First-principles data

trigonal MgZnMo2N4 (space group No. 164)
functional: PET-OMat-S (machine-learned potential)
elastic constant C44: 60.44 GPa
Poisson's ratio (Hill average): 0.292
longitudinal speed of sound in a polycrystal: 7.622 km/s
transverse speed of sound in a polycrystal: 4.134 km/s
elastic Debye temperature: 636.8 K

nevskite (BiSe) (space group No. 164), uniaxial strain ∥ [1-100]: +1.5%, transverse dimensions constant
functional: r2SCAN+D3(BJ)
mean distance to the nearest neighbour: 2.926 Å
shortest distance from Se to its first shell of neighbours: 2.861 Å
longest distance from Se to its first shell of neighbours: 3.111 Å

cubic Cd3Dy (space group No. 225)
functional: PBEsol
remark: not the ground state; doubtful: the cells may be in different spin or electronic states, so their differences needn't come from the stated change
density of states within about 0.2 eV of the Fermi level: 2.304 states/eV per atom
mean Fermi velocity: 1.174 10⁵ m/s
spin polarisation near the Fermi level: -90.20 %

tetragonal LaLuAl2O6 (space group No. 123)
functional: HSE06
remark: doubtful
hole mass (harmonic mean over directions): 0.814 m_e

triclinic Ba2Cu4Sn2SeS5Te2 (space group No. 1)
functional: PET-OMat-S+D3(BJ) (machine-learned potential)
bulk modulus: 38 GPa

rhombohedral InSbSe2 (space group No. 166)
functional: PBEsol
remark: without LO-TO splitting
top optical phonon: 143 cm⁻¹

orthorhombic K4Li2AlGaP4 (space group No. 23), 8 GPa
functional: HSE06
volume: 19.5 Å³ per atom

tetragonal Ta2W2Cu (space group No. 139)
functional: r²SCAN
density of states within about 0.2 eV of the Fermi level: 0.613 states/eV per atom
shear modulus (Hill average): 81.04 GPa
Young's modulus (Hill average): 218.6 GPa
elastic constant C11: 338.9 GPa
elastic constant C12: 220.9 GPa
elastic constant C13: 190.1 GPa

rhombohedral W3VCrN5 (space group No. 160)
functional: r²SCAN
remark: not the ground state
density of states within about 0.2 eV of the Fermi level: 0.498 states/eV per atom
spin polarisation near the Fermi level: 35.08 %
largest spin moment on one atom: 2.797 μB

B20 PtAl, -2.4% [001] uniaxial strain
functional: HSE06
density of states within about 0.2 eV of the Fermi level: 0.148 states/eV per atom
energy relative to the unstrained cell: 6.202 meV/atom
uniaxial stress, positive in tension: -6.074 GPa

post-perovskite MgGeO3 (space group No. 63), +2% (100) biaxial strain, out-of-plane dimension fixed
functional: PBEsol
onset of strong absorption (10 per μm): 4.174 eV
reflectance at 589 nm: 12.80 %
refractive index at 589 nm: 2.114
extinction coefficient at 589 nm: 0.000
refractive index at 193 nm: 2.344
extinction coefficient at 193 nm: 0.465
experimental value: unstrained MgGeO3 (phase not stated): refractive index = 1.759 (at 589 nm, greatest principal value)

monoclinic CsGaSe3 (space group No. 9)
functional: HSE06
shortest distance from Cs to its first shell of neighbours: 3.738 Å
longest distance from Cs to its first shell of neighbours: 4.015 Å

MgLaNi2Bi2 (space group P-3m1)
functional: HSE06
calculated band gap: 0.00 eV

TaPtSe2Te2, sheet
functional: PBEsol
remark: doubtful
work function: 4.38 eV

tetragonal Ru3Ni (space group No. 139), 2 GPa
functional: CHGNet 0.3.0 (machine-learned potential)
volume: 13.1 Å³ per atom

cubic HfRuRhIn (space group No. 215), -1.5% isotropic strain within the (111) plane
functional: r²SCAN
lattice constant a: 6.377 Å
density: 12.74 g/cm³
mean distance to the nearest neighbour: 2.733 Å
shortest distance from Ru to its first shell of neighbours: 2.712 Å
longest distance from Ru to its first shell of neighbours: 2.803 Å
strain normal to the (111) plane: 1.150 %